AlCo5Sc6 in Immm; DFT (r2SCAN); states at the Fermi level per eV per atom of its element (Sc 3d) 0.54; states at the Fermi level per eV per atom of its element (Co 3d) 0.29; states at the Fermi level per eV per atom of its element (Al 3p) 0.41
Y2NiAuC in P4/mmm; DFT (r2SCAN); states at the Fermi level per eV per atom of its element (Y 4d) 0.68; states at the Fermi level per eV per atom of its element (Ni 3d) 0.78; states at the Fermi level per eV per atom of its element (Au 5d) 0.057; states at the Fermi level per eV per atom of its element (C 2p) 0.37